First-principles data

Q: What does PBEsol give for ScHf3Pt12 in P4/mmm, no. 123?
A: The density of states N(E) averaged over approximately EF ± 0.4 eV is 0.298 states/eV per atom.

Q: What does AM05 give for Ti5O in C2/c, no. 15?
A: The density of states N(E) averaged over approximately EF ± 0.4 eV is 0.899 states/eV per atom.

Task: estimate the r2SCAN+SOC result for a Li-for-Pd substitution in Pd2AuAl in P4/mmm, no. 123 (1 in 16).
Answer: density of states N(E) averaged over approximately EF ± 0.4 eV 0.313 states/eV per atom

Task: estimate the WC result for Ti8Ag4Al19Fe in I4/mmm.
Answer: density of states N(E) averaged over approximately EF ± 0.4 eV 0.486 states/eV per atom, near-EF spin polarization -9.38 % and maximum atom-resolved spin moment 2.113 μ_B